{"compound": "germanium (Ge)", "space_group": "Fd-3m, cubic", "system": "Pt_Ge at the perfect screw dislocation, Burgers vector 1/2⟨110⟩, line along ⟨110⟩, core structure: glide set, reconstructed with a double period, one defect per 16.1 Å of line", "method": "r²SCAN", "remark": "this method missed its lab check in Si", "segregation energy to the dislocation with EF at VBM + 0.05 eV, sign chosen so that positive means attraction [eV]": 1.24, "segregation energy to the dislocation with EF at VBM + 0.15 eV, sign chosen so that positive means attraction [eV]": 1.24}
{"compound": "a-HfO2 (6.7 OH/nm²)", "system": "reaction Hf(NMe2)4 → HfC8H24N4(H)* (in which the surface's O-H bond parts, with what it took from the surface in brackets; Hf(NMe2)4 = tetrakis(dimethylamido)hafnium) at a full inhibitor layer of benzenethiol (bound by PhSH + OH* → C6H5S* + H2O; 4.2 per nm²), less one molecule per cell,, 1.19 nm² cell, gas at 10 Pa", "method": "transition-state theory on rev-vdW-DF2//r2SCAN+rVV10", "remark": "not checked against measurements; an unconfirmed saddle; one patch of a glass that a learned potential made; the product can fall back, so it assumes a further step that takes 1 s; with estimated vibrations", "log10 of the site-normalised net rate (s⁻¹) at 150 °C, parallel reactions not considered": -5.7, "log10 of the site-normalised net rate (s⁻¹) at 250 °C, parallel reactions not considered": -8.6, "log10 of the site-normalised net rate (s⁻¹) at 350 °C, parallel reactions not considered": -10.5}